aqueous cleavage of the B-O bond of [B(OH)F2-OSiH3]⁻ (a cluster model of borosilicate glass) by F⁻, 3 additional explicit water molecules, 1 M etchant, dissociative pathway by DLPNO-CCSD(T)/CBS//B3LYP-D4 plus ωB97M-V/SMD solvation (remark: this method missed its lab check; no saddle was found, so a constrained structure stands in for it; in ωB97M-V/SMD it lies below a neighboring minimum, so is no barrier from that side; continuum solvation is poor at so high a charge) -> Gibbs energy of the first transition state relative to the separated reactants (B-O breaks, 25 °C) 127.6 kJ/mol, Gibbs energy of the second transition state relative to the separated reactants (B-F forms, 25 °C) 127.5 kJ/mol
Ge–Ge bond scission by HF2⁻ in water for the germanium model cluster GeHF2–GeH3, 3 additional explicit water molecules, 1 M etchant, associative mechanism by ωB97M-V/C-PCM//B3LYP-D4 (remark: this method missed its lab check; no saddle was found, so a constrained structure stands in for it) -> Gibbs energy of the first transition state relative to the separated reactants (Ge-F forms and H transfer, 25 °C) 33.5 kJ/mol
splitting of the Ge-Ge bond by HF under aqueous conditions in the GeH2F-GeH3 cluster representing germanium, 3 additional explicit water molecules, 1 M etchant, associative mechanism by r2SCAN-D4/SMD//B3LYP-D4 (remark: this method missed its lab check; in ωB97M-V/SMD it lies below a neighboring minimum, so is no barrier from that side) -> Gibbs energy of the first transition state relative to the separated reactants (Ge-F forms and 2 H transfers, 25 °C) 32.0 kJ/mol
aqueous-phase hydrolytic cleavage of the Si–Cl bond of SiH3-Cl with H3O⁺ as the acid, 3 additional explicit water molecules, 1 M etchant, associative mechanism by ωB97M-V/C-PCM//B3LYP-D4 (remark: this method missed its lab check; no saddle was found, so a constrained structure stands in for it; probably too high, as the hydronium must stay beside the bond) -> Gibbs energy of the first transition state relative to the separated reactants (Si-O forms, 25 °C) 64.8 kJ/mol
Ga–Sb bond cleavage in GaCl2(H2O)-SbH2 (a cluster model of GaSb) by HBr in aqueous solution, extra explicit H2O: 3, etchant: 1 mol/L, preassociated, pathway: metal binds incoming ligand first by ωB97M-V/SMD//B3LYP-D4 (remark: this method missed its lab check; includes the metal's uptake of water; the metal may hold too few waters) -> Gibbs energy of the first transition state relative to the separated reactants (Ga-Br forms and Ga-O breaks, 25 °C) 34.1 kJ/mol, Gibbs energy of the first intermediate relative to the separated reactants (with the bond whole and a new group other than water on the metal, 25 °C) -6.1 kJ/mol, Gibbs energy of the second transition state relative to the separated reactants (H transfer, 25 °C) 66.7 kJ/mol, Gibbs energy of the second intermediate relative to the separated reactants (with the bond whole and a new group other than water on the metal, 25 °C) 36.6 kJ/mol, Gibbs energy of the third transition state relative to the separated reactants (Ga-Sb breaks, 25 °C) 49.3 kJ/mol, Gibbs energy of the product complex relative to the separated reactants (25 °C) -10.3 kJ/mol
aqueous oxidation of the Si-H bond of Si(OSiH3)3-H (a cluster model of silicon's native oxide) by H2O2, microsolvated by 3 additional H2O, c(etchant) = 1 mol/L, oxidation in multiple steps by PBE0-D3(BJ)/SMD//B3LYP-D4 (remark: this method missed its lab check; in ωB97M-V/SMD it lies below a neighboring minimum, so is no barrier from that side) -> Gibbs energy of the first transition state relative to the separated reactants (Si-O forms and 2 H transfers, 25 °C) 76.8 kJ/mol
reaction Sn(CH3)(OH)2-OSn(OH)2CH3 + H3PO4 (aqueous Sn–O cleavage, tin-oxo resist cluster model), 3 additional explicit water molecules, 1 M etchant, pathway in which the metal first binds the incoming group by PBE0-D3(BJ)/SMD//B3LYP-D4 (remark: this method missed its lab check; no saddle was found, so a constrained structure stands in for it; includes the metal's uptake of water; the metal may hold too few waters; forms with a further bridge, which can be much lower, were left out) -> Gibbs energy of the first transition state relative to the separated reactants (Sn-O forms, 25 °C) -17.9 kJ/mol, Gibbs energy of the third transition state relative to the separated reactants (Sn-O breaks, 25 °C) -25.9 kJ/mol
H3PO4-promoted Si–O bond cleavage by water in the gallium silicate cluster Si(OH)3-OGa(OH)2(H2O) in aqueous solution, 3 additional explicit water molecules, 1 M etchant, associative mechanism by PBE0-D3(BJ)/SMD//B3LYP-D4 (remark: this method missed its lab check; in ωB97M-V/SMD it lies below a neighboring minimum, so is no barrier from that side; includes the metal's uptake of water; the metal may hold too few waters; forms with a further bridge, which can be much lower, were left out) -> Gibbs energy of the first transition state relative to the separated reactants (Si-O forms, 25 °C) 36.9 kJ/mol
the aqueous oxidation of the Si-Si bond of Si(OH)3-SiH3 (a cluster model of silicon) by H2O2, 2 further explicit waters, etchant at 1 mol/L, multistep oxidation by ωB97M-V/C-PCM//B3LYP-D4 (remark: this method missed its lab check; in ωB97M-V/SMD it lies below a neighboring minimum, so is no barrier from that side) -> Gibbs energy of the first transition state relative to the separated reactants (Si-O forms and 2 H transfers, 25 °C) 86.9 kJ/mol, Gibbs energy of the second transition state relative to the separated reactants (H transfer, 25 °C) 87.3 kJ/mol
the aqueous oxidation of the Si-Si bond of SiF-Si at a corner of a ten-atom cage cut from silicon and capped with H, as on a (111) face (a cluster model of silicon) by H2O2, 3 further explicit waters, etchant at 1 mol/L, multistep oxidation by PBE0-D3(BJ)/SMD//B3LYP-D4 (remark: this method missed its lab check; in ωB97M-V/SMD it lies below a neighboring minimum, so is no barrier from that side) -> Gibbs energy of the first transition state relative to the separated reactants (Si-O forms and H transfer, 25 °C) 61.9 kJ/mol
wet-chemical oxidation of the Si-H bond in a Si(SiH3)2F-H cluster representing silicon by aqueous HO2⁻, microsolvated by 3 additional H2O, c(etchant) = 1 mol/L, oxidation in multiple steps by ωB97M-V/C-PCM//B3LYP-D4 (remark: this method missed its lab check; no saddle was found, so a constrained structure stands in for it) -> Gibbs energy of the first transition state relative to the separated reactants (Si-O forms, 25 °C) 21.2 kJ/mol
cleavage of the Si–F bond in Si(SiH3)3–F (a cluster model of halogen-etched silicon) by H3PO4 in aqueous solution, 3 additional explicit water molecules, 1 M etchant, associative mechanism by ωB97M-V/C-PCM//B3LYP-D4 (remark: this method missed its lab check; in ωB97M-V/SMD it lies below a neighboring minimum, so is no barrier from that side) -> Gibbs energy of the first transition state relative to the separated reactants (Si-O forms and H transfer, 25 °C) 43.2 kJ/mol